Computed values

With r²SCAN, we obtain for LuNi2Si2 in I4/mmm, No. 139 (under uniaxial strain of -2% in the [100] direction) a density of states within about 0.2 eV of the Fermi level of 0.606 states/eV per atom, an energy relative to the unstrained cell of 3.547 meV/atom and a uniaxial stress, positive in tension of -3.905 GPa.